DFT results

Within r2SCAN+rVV10, WMo₃Te₅Se₃ (space group Pm, no. 6) is found to have a volume per atom of 24.1 Å3/atom.

Within GGA-PBE, a (001)-oriented rutile WO₂ surface (thickness t = 8.0 Å) (remark: doubtful: it includes the strain energy of another functional's geometry) is found to have an E_surf of 1.59 J/m².

Within r²SCAN, a (100)-oriented tetragonal ZrO₂ surface (thickness t = 16.3 Å) is found to have an electron affinity of 1.92 eV. As measured, ZrO2 (phase not stated) has an electron affinity of 2.07 eV.

Au substituting for Pt in Cs2PtC2 (space group P-3m1) (1 in 6) was studied in GGA-PBEsol (remark: doubtful: the moment doesn't fit the electron count, so bands are partly filled on this k-mesh), where its net μ_spin per cell equals 0.777 Bohr magnetons and its maximum atom-resolved spin moment equals 0.033 Bohr magnetons.